Computed values

We ran PET-OMAD-S (machine-learned potential) on tetragonal AlIn2Sc (space group P4/mmm, #123) and found that its bulk elastic modulus is 69 GPa.
We ran PET-OMat-S+D3(BJ) (machine-learned potential) on GaSb3SeTe5 (space group Pm) (remark: doubtful: the cell is unstable against strain in DFT) and found that its bulk elastic modulus is 33 GPa.
When tetragonal Ba4CdMg (space group P4/mmm, #123) is calculated with GGA-PBEsol, the bulk elastic modulus is 14 GPa.
When orthorhombic Cd4SSe2Te (space group Amm2, #38) is calculated with DFT-LDA, the bulk elastic modulus is 54 GPa.
When cubic InIrRuTi (space group F-43m, #216) is calculated with r2SCAN meta-GGA, the bulk elastic modulus is 224 GPa.
We ran PET-OMAD-S (machine-learned potential) on rhombohedral AuO2Sc (space group R-3m, #166) and found that its bulk elastic modulus is 148 GPa.
We ran GGA-PBEsol on orthorhombic Mo2Ti (space group Cmcm, #63) and found that its bulk elastic modulus is 217 GPa.
We ran PET-OMat-S (machine-learned potential) on tetragonal AgAsSc2Se2 (space group I-4m2, #119) and found that its bulk elastic modulus is 48 GPa.